First-principles data

Ta<sub>2</sub>NbSiC<sub>4</sub> (P3m1)
functional: PBEsol
volume per atom: 13.0 Å³ per atom

Ru<sub>2</sub>CoPt<sub>4</sub>Cu (P4/mmm)
functional: PET-OMat-S (machine-learned potential)
lowest zone-center optical phonon frequency (negative if imaginary): 77.28 1/cm

Sn7Ge7Si2 (P3m1)
functional: r2SCAN
a: 4.265 Å
unit cell dimension c: 28.02 Å
crystal density: 5.251 g/cm^3
average nearest-neighbor distance: 2.550 Å
shortest Si–X distance (X in the first shell): 2.395 Å
maximum first-shell Si–neighbour separation r<sub>max</sub>: 2.610 Å

ZrRu6Si5 (Cmmm)
functional: PBEsol
density of electronic states g(E) within roughly 0.4 eV on either side of the Fermi level: 0.286 states/eV per atom
G<sub>H</sub>: 104.5 GPa
Young's modulus E in the Hill approximation: 276.6 GPa
ν<sub>H</sub>: 0.323
longitudinal sound speed in the polycrystalline material: 6.705 km/s
S-wave velocity of the polycrystalline material: 3.429 km/s

Cu<sub>6</sub>TaVTe<sub>8</sub> (P-4m2)
functional: PBEsol
electron effective mass: 1.10 m_e

Re<sub>3</sub>S<sub>4</sub>Te<sub>2</sub> (P3m1)
functional: r²SCAN+D3(BJ)
volume per atom: 20.8 Å³ per atom

C<sub>17</sub>H<sub>22</sub>B<sub>10</sub> (P-1), under 1.5 GPa pressure
functional: LDA
remark: doubtful
hole effective mass m<sub>h</sub>* harmonically averaged over directions: 2.978 m_e

Zr<sub>2</sub>Ni<sub>4</sub>GaSb (P-3m1), [1-100] axis strained uniaxially by +2%
functional: MACE-MPA-0 (machine-learned potential)
volume per atom: 15.5 Å³ per atom

Na<sub>2</sub>OsCl<sub>6</sub> (R-3)
functional: rVV10
volume per atom: 23.4 Å³ per atom

antifluorite K2ReCl6 (Fm-3m), +3% uniaxial strain along [001]
functional: HSE06
remark: not the ground state
magnetic moment per atom: 0.33 μ_B/atom

Pb<sub>5</sub>CdSe<sub>3</sub>Te<sub>3</sub> (P3m1)
functional: GFN1-xTB (tight binding)
volume per atom: 27.8 Å³ per atom

Sn2Cd3S3Se2 (R3m)
functional: SOGGA
hole effective mass m<sub>h</sub>* harmonically averaged over directions: 1.283 m_e